Within r2SCAN+rVV10, Ge$_3$As$_6$S in C2/m, monoclinic is found to have an atomic volume of 23.9 A^3/atom.